Calculated properties

compound  symmetry  case  experiment  method  remark  result
monoclinic ZrO2  #14  substitutional Fe on the Zr site, total magnetic moment 5 μB for q = +1 and 4 μB for q = 0  -  DFT (r2SCAN)  the spin is unsure; this method missed its lab check  transition level above valence band (+1/0) 0.06 eV; transition level below conduction band (+1/0) 4.09 eV
Ti_S point defect in suspended monolayer 1T-HfS2  -  -  -  r2SCAN+rVV10  the same atoms are lower as another defect; such values missed their lab check  transition level above valence band (+1/0) 1.38 eV; transition level below conduction band (+1/0) 0.25 eV; transition level relative to the vacuum level (+1/0) -5.33 eV
3C-SiC  F-43m  B on Si's site next to C on Si's site, in its lowest form at each charge  -  DD-r2SCAN  the pair may not be bound; not checked against measurements  transition level above valence band (0/-1) 1.13 eV; pressure coefficient of the transition level's height above the valence band (0/-1) -15 meV/GPa; pressure coefficient of the transition level's depth below the conduction band (0/-1) 13 meV/GPa
cubic MgO  #225  substitutional Li on the Mg site, total magnetic moment 1 μB for q = 0 and 0 μB for q = -1  MgO (Fm-3m): defect level above the valence band = 0.69 eV (single crystal, for Li, acceptor, Li on Mg site, [Li]0 to [Li]- + hole, thermal activation energy of relaxation, thermally stimulated depolarization)  HISS  this method missed its lab check  transition level above valence band (0/-1) 0.84 eV; transition level below conduction band (0/-1) 6.97 eV
alpha-Al2O3  -  substitutional F on the O site paired with substitutional Zn on the Al site, lowest-energy configuration for each charge state  -  DD-r2SCAN  its two charges lie on unlike sites or axes; not checked against measurements  transition level above valence band (0/-2) 8.89 eV; pressure coefficient of the transition level's height above the valence band (0/-2) 18 meV/GPa; pressure coefficient of the transition level's depth below the conduction band (0/-2) 32 meV/GPa
tetragonal ordered Mg0.5Zn0.5Se  #115  substitutional Cu on the Mg site, chemically ordered alloy  -  hybrid DFT (HSE06)  less sure for a partly filled d or f shell; the host's gap may be too narrow; this method missed its lab check  transition level above valence band (0/-1) 1.10 eV; transition level below conduction band (0/-1) 1.84 eV
zincite (ZnO)  -  substitutional Sn on the Zn site, total magnetic moment 0 μB for q = +2 and 1 μB for q = +1  -  DFT (r2SCAN)  one charge would lose its carrier to a band; depends on the cell's size; this method missed its lab check  transition level above valence band (+2/+1) 1.27 eV; transition level below conduction band (+2/+1) -0.01 eV
cubic ordered Mg0.125Zn0.875Se  #216  substitutional Re on the Mg site, chemically ordered alloy  -  DD-RSH-CAM  spin-orbit coupling matters here, and is left out; less sure for a partly filled d or f shell  transition level above valence band (+2/+1) 0.82 eV; transition level below conduction band (+2/+1) 2.38 eV; transition level above valence band (+1/0) 1.59 eV; transition level below conduction band (+1/0) 1.61 eV
luzonite Ga0.75Al0.25As  -  W in an interstitial position, chemically ordered alloy  -  r2SCAN with HSE06 band edges  a lower state may be missing; spin-orbit coupling matters here, and is left out; less sure for a partly filled d or f shell  transition level above valence band (+2/+1) 0.41 eV; transition level below conduction band (+2/+1) 1.26 eV; transition level above valence band (+1/0) 0.88 eV; transition level below conduction band (+1/0) 0.79 eV
single Y interstitial in silicon-rich amorphous SiN:H with 13% H content  -  mean over the most stable site of each cell  -  r2SCAN+rVV10 on r2SCAN geometries  not checked against measurements; the glass is a bond-switching model; a charge between them is left out, as it didn't stay on the guest  transition level above valence band (+3/+1) 0.04 eV
cubic Dy2O3  #206  Fe in an interstitial position  -  r2SCAN with HSE06 band edges  a lower state may be missing; less sure for a partly filled d or f shell; the host's gap may be too narrow  transition level above valence band (+2/+1) 2.86 eV; transition level below conduction band (+2/+1) 2.59 eV; transition level above valence band (+1/0) 4.52 eV; transition level below conduction band (+1/0) 0.93 eV; transition level above valence band (0/-1) 5.23 eV; transition level below conduction band (0/-1) 0.22 eV
Ge4SeS3  P-1  Zr on Ge's site, an ordered alloy, on the 2i site with 2 S + 1 Se neighbours at a mean 2.48 Å  -  r2SCAN+rVV10 with HSE06 band edges  less sure for a partly filled d or f shell  transition level above valence band (+2/+1) 0.64 eV; transition level below conduction band (+2/+1) 0.98 eV; transition level above valence band (+1/0) 1.24 eV; transition level below conduction band (+1/0) 0.38 eV
one extra Ir atom in a BPSG network with three B and two P to every 14 Si  -  mean over the most stable site of each cell  -  r2SCAN+rVV10 on r2SCAN geometries  not checked against measurements; the glass is a bond-switching model  transition level above valence band (+2/+1) 1.08 eV; transition level above valence band (+1/0) 1.87 eV; transition level above valence band (0/-1) 3.83 eV
rhombohedral Bi2Se3  R-3m  interstitial Cl  -  hybrid DFT (HSE06)  a lower state may be missing; the guest may have taken a host atom's site; spin-orbit coupling matters here, and is left out; this method missed its lab check  transition level above valence band (+1/-1) 0.45 eV; transition level below conduction band (+1/-1) 0.39 eV
2H-AlN  -  substitutional O on the N site, total magnetic moment 1 μB for q = 0 and 0 μB for q = -1  -  DD-r2SCAN  one charge is never the lowest (negative U)  transition level above valence band (0/-1) 5.62 eV; transition level below conduction band (0/-1) 1.02 eV
cubic C  #227  Cl on a lattice site, total magnetic moment 2 μB for q = +1 and 3 μB for q = 0  -  hybrid DFT (HSE06)  the spin is unsure  transition level above valence band (+1/0) 2.69 eV; transition level below conduction band (+1/0) 2.61 eV
diamond cubic Si  #227  Fe on a lattice site  Si (Fd-3m): defect level above the valence band = 0.4 eV (for Fe, donor, heat-treatment centre attributed mostly to Fe), defect level below the conduction band = 0.7 eV (for Fe, donor)  DD-RSH-CAM  less sure for a partly filled d or f shell; this method missed its lab check  transition level above valence band (+1/0) 0.13 eV; transition level below conduction band (+1/0) 0.96 eV
HfZrO4  Pc  C on O's site, on the O site with 2 Hf + 2 Zr neighbours at a mean 2.19 Å, net spin 1 μB at charge -1 and 0 μB at charge -2  -  DFT (r2SCAN)  one charge is never the lowest (negative U); this method missed its lab check  transition level above valence band (-1/-2) 2.22 eV; transition level below conduction band (-1/-2) 2.25 eV
monoclinic HfO2  -  substitutional Ca on the Hf site paired with substitutional S on the O site, lowest-energy configuration for each charge state  -  DD-r2SCAN  not checked against measurements  transition level above valence band (0/-2) 3.10 eV; pressure coefficient of the transition level's height above the valence band (0/-2) -21 meV/GPa; pressure coefficient of the transition level's depth below the conduction band (0/-2) 29 meV/GPa
monoclinic WO3  #14  Mn in an interstitial position  -  DD-RSH-CAM  a lower state may be missing; a less sure level; less sure for a partly filled d or f shell; this method missed its lab check  transition level above valence band (+3/+2) 1.40 eV; transition level below conduction band (+3/+2) 2.46 eV; transition level above valence band (+2/+1) 3.58 eV; transition level below conduction band (+2/+1) 0.28 eV
zinc-blende GaAs  -  substitutional Bi on the Ga site, total magnetic moment 0 μB for q = +2 and 1 μB for q = +1  -  DD-r2SCAN  -  transition level above valence band (+2/+1) 0.26 eV; transition level below conduction band (+2/+1) 1.09 eV
rock-salt PbSe  #225  Ti in an interstitial position  -  hybrid DFT (HSE06)  a lower state may be missing; spin-orbit coupling matters here, and is left out; less sure for a partly filled d or f shell; a charge may not be stable; this method missed its lab check  transition level above valence band (+4/+3) 0.27 eV; transition level below conduction band (+4/+3) 0.45 eV
orthorhombic Sb2Se3  #62  substitutional Sn on the Se site, 4c Wyckoff site, 3 Sb neighbors, mean distance 2.87 Å  -  r2SCAN+rVV10 with HSE06 band edges  -  transition level above valence band (+4/+2) 0.59 eV; transition level below conduction band (+4/+2) 0.83 eV; transition level above valence band (+2/0) 0.59 eV; transition level below conduction band (+2/0) 0.82 eV
single interstitial Ir atom in a-Y2O3  -  mean over the most stable site of each cell  -  DD-PBE0 on r2SCAN geometries  not checked against measurements; a learned potential made the glass  transition level above valence band (+3/+2) 2.29 eV; transition level above valence band (+2/+1) 2.97 eV; transition level above valence band (+1/-1) 4.13 eV